DFT results

We ran r2SCAN on MgNiBi2 (Cmcm) and found that its total magnetic moment per atom is 0.0 Bohr magnetons per atom.

When Mn3Se2S (Cmcm) (transition: Néel) is calculated with r²SCAN linear response, Monte Carlo, the Néel temperature from linear-response theory is 490 K.

We ran PBE on chromium diboride (CrB₂) (R3̄m) and found that its total magnetic moment per atom is 0.0 Bohr magnetons per atom.

When Be2 Ga2 Lu1 Sc1 (P3m1) is calculated with r2SCAN, the calculated density is 6.47 g cm⁻³, the formation energy with respect to competing phases is 8 meV atom⁻¹, the cohesion energy is 4.10 eV atom⁻¹ and the density of states at the Fermi level is 0.15 per eV per atom.

We ran HSE06 on LiCuFe2Te4 (I-42m) and found that its calculated bandgap is 1.2 eV.

When magnesium pyrosulfate (MgS₂O₇) (C2) is calculated with DD-r²SCANH, the calculated bandgap is 11.0 eV.

We ran PBE on Cr3Co3GaAs2 (P-62m) and found that its calculated density is 7.80 g cm⁻³, its formation energy with respect to competing phases is 58 meV atom⁻¹, its cohesion energy is 4.13 eV atom⁻¹ and its density of states at the Fermi level is 0.62 per eV per atom.

When Cl14 Fe5 (P1̄) is calculated with r²SCAN+rVV10, the calculated bandgap is 0.4 eV.

We ran r2SCAN on Os1 Si1 Ti6 (Pm3̄) and found that its volume per atom is 16 Å³ per atom.

When Li1 Mn1 O6 Pd2 (C2/m) is calculated with r²SCAN+U, the total magnetic moment per atom is 0.0 Bohr magnetons per atom.

We ran r2SCAN on Ti3ZnGa2Al4 (Cmmm) and found that its calculated density is 4.97 g cm⁻³, its formation energy with respect to competing phases is 8 meV atom⁻¹, its cohesion energy is 4.01 eV atom⁻¹ and its density of states at the Fermi level is 0.37 per eV per atom.

We ran HSE06 on NiO (Fm-3m) and found that its decrease in HSE06 Eg on switching to the FM configuration is 1.42 eV and its HSE06 electronic gap with all magnetic moments aligned parallel is 3.05 eV.

We ran r²SCAN+rVV10 on K2 Mo5 O15 (P2₁/m) and found that its E_form is -2.2 eV atom⁻¹.

We ran HSE06 on Bi1 Br1 H2 K6 (Pmn2₁) and found that its calculated bandgap is 1.9 eV.

We ran PBE+U linear response, mean field on Cd1 Ni2 O4 (I4₁/a) (transition: Curie) and found that its MFA Curie temperature from linear-response Jij is 97 K.

When Mg3 Mn1 S4 (Cmmm) is calculated with r2SCAN, the volume per atom is 18 Å³ per atom.

We ran PBEsol+DMFT at 600 K on Br2 Ca3 Cu2 O4 (I4/mmm) (double counting: following, kelvin: 600) and found that its share of the density of states projected onto magnetic ions at the poorer edge of that gap is 60 %.

When Ir2 Mg1 Se4 (Fd3̄m) is calculated with r2SCAN, the volume per atom is 22 Å³ per atom.

When Mn2O(AsO4) (C2/c) is calculated with r²SCAN+U, the calculated density is 4.43 g cm⁻³.

When Ba3 Mn5 O8 (P1) is calculated with r²SCAN+U, the E_form is -2.3 eV atom⁻¹.

When Ag1 Cl3 Mn1 (P6₃22) is calculated with a study of an altermagnet's splitting in HSE06 (with r²SCAN+rVV10's k-mesh correction) (remark: from a coarse k-mesh), the HSE06 mean altermagnetic band splitting is 0.056 eV.

When Cd1 F6 Pd1 Tl2 (Fm3̄m) is calculated with r2SCAN, the maximum local magnetic moment is 1.39 Bohr magnetons, the saturation magnetization is 0.00 T and the energy change from FM to the most stable non-FM ordering is -25 meV per magnetic atom.

We ran r2SCAN on Ac1 Eu1 O2 Se1 (P3m1) and found that its E_form is -3.0 eV atom⁻¹.

We ran PBE on Na2CoS2 (Ibam) and found that its maximum local magnetic moment is 1.77 Bohr magnetons, its saturation magnetization is 0.00 T and its energy change from FM to the most stable non-FM ordering is -70 meV per magnetic atom.